| Formula | Symmetry | Case | Theory | Remark | Result |
|---|---|---|---|---|---|
| rhombohedral BiAsSTe2 | R3m | on the lattice of BiSbSTe2 | MACE-MPA-0+D3(BJ) (machine-learned potential) | without LO-TO splitting | top optical phonon 239 cm-1 |
| rhombohedral BiIn3O6 | R3 | - | GGA-PBE | - | volume 14.0 Å³/atom |
| trigonal MgZnSe2 | P3m1 | - | GGA-PBE | - | volume 25.2 Å³/atom |
| LiVF3 | R-3 | -4.5% biaxial strain in the (0001) plane, other dimensions held | revTPSS | - | net moment 0.00 μB/atom |
| trigonal Na2PtC2 | P-3m1 | - | SevenNet-0 (machine-learned potential) | - | shear modulus (Hill average) 19.57 GPa; Young's modulus (Hill average) 49.56 GPa; elastic constant C11 42.94 GPa; elastic constant C12 16.09 GPa; elastic constant C13 -2.17 GPa; elastic constant C33 289.2 GPa |
| hexagonal Sb (elemental antimony) | P6_3/mmc | - | GGA-PBEsol | doubtful | density of states within about 0.2 eV of the Fermi level 0.447 states/eV per atom; energy relative to the Pm-3m structure 84.01 meV/atom |
| CaMn2Sb2 | P-3m1 | - | r²SCAN | - | volume 26.5 Å³/atom |
| tetragonal TlYTe2 | I4/mcm | - | GGA-PBEsol | - | mean electron mass 0.25 m_e |